wurtzite gallium antimonide (space group P6_3mc), uniaxial [11-20] strain of -1.5% by DFT-LDA => E(ε) − E(0) 1.957 meV per atom, uniaxial stress (tension positive) -1.428 GPa
B27 titanium monosilicide, uniaxial [100] strain of +1.5% by DFT (PBEsol) => average DOS within approximately ±0.2 eV of the Fermi level 0.308 states/eV per atom, E(ε) − E(0) 1.680 meV per atom, uniaxial stress (tension positive) 2.543 GPa
TaNbO5 (space group P2/m), +2.4% (001) biaxial strain by DFT (PBEsol) => effective mass of electrons 1.26 m_0
1T-HfSe2 (space group P-3m1), -0.5% biaxial strain in the (0001) plane by PBE+D3(BJ) => ε⊥ (normal to the (0001) plane) 0.185 %
Al5P2As2Sb (space group I-4m2) by PET-OMAD-S (machine-learned potential) => frequency of the lowest Γ-point optical mode (negative values denote imaginary frequencies) 59.97 cm-1
Ca2NbSnO6 (space group P4/mmm) by DFT (r2SCAN) => calculated VBM–CBM gap 0.00 eV
AlGaPAs (space group Pmc21), at 1 GPa by CHGNet 0.3.0 (machine-learned potential) => cell volume per atom 21.7 Å3/atom
Co4Ag3Al7 (space group P3m1) by DFT (PBE) => cell volume per atom 14.5 Å3/atom